- Sr2Hg3ZnGa4 (space group P-4m2): DFT-LDA electronic density of states near the Fermi level (within about 0.2 eV) 0.345 states/eV per atom
- Pt2Pb5 (space group R-3m), constrained to the Pt2Sn5 lattice: GGA-PBEsol electronic density of states near the Fermi level (within about 0.2 eV) 0.420 states/eV per atom, Voigt–Reuss–Hill shear modulus 26.58 GPa, E_Hill 74.56 GPa, elastic stiffness c11 159.9 GPa, elastic stiffness c12 116.4 GPa, elastic stiffness c13 108.0 GPa
- Au2In3Sb2 (space group Fmm2), at 4 GPa: GGA-PBEsol electronic density of states near the Fermi level (within about 0.2 eV) 0.408 states/eV per atom
- Ga4NAs2Sb (space group R3m): AM05 electronic density of states near the Fermi level (within about 0.2 eV) 0.122 states/eV per atom
- Ir2PtPd (space group P4/mmm): rVV10 electronic density of states near the Fermi level (within about 0.2 eV) 1.371 states/eV per atom, average v_F 3.487 10⁵ m/s, Voigt–Reuss–Hill shear modulus 114.1 GPa, E_Hill 297.8 GPa, elastic stiffness c11 395.9 GPa, elastic stiffness c12 166.2 GPa
- BaMgNi5P2 (space group P4/mmm), uniaxially strained by +0.5% along [110]: r²SCAN electronic density of states near the Fermi level (within about 0.2 eV) 0.626 states/eV per atom, E(ε) − E(0) -0.002 meV per atom, uniaxial tensile stress (negative in compression) 0.064 GPa
- SrRh4P3 (space group P4/mmm): optB88-vdW electronic density of states near the Fermi level (within about 0.2 eV) 0.354 states/eV per atom
- LaTeSe2O (space group P4/nmm), +2.25% (001) biaxial strain: r²SCAN electronic density of states near the Fermi level (within about 0.2 eV) 0.173 states/eV per atom, average in-plane stress (σ_xx + σ_yy)/2 (tensile > 0) 3.561 GPa
- HfNi4Zn2Ge (space group P4/mmm): vdW-DF3-opt1 electronic density of states near the Fermi level (within about 0.2 eV) 0.561 states/eV per atom
- Cr3BP (space group Cmcm), on the lattice of Cr3CP: r²SCAN electronic density of states near the Fermi level (within about 0.2 eV) 1.001 states/eV per atom
- FePd2Ni5 (space group I4/mmm), 1.5 GPa: GGA-PBEsol electronic density of states near the Fermi level (within about 0.2 eV) 0.926 states/eV per atom, spin polarisation near the Fermi level -56.87 %, max. atomic spin moment m_s 2.814 μB
- Ti4AgAl5 (space group P4/mmm): MS1 electronic density of states near the Fermi level (within about 0.2 eV) 0.628 states/eV per atom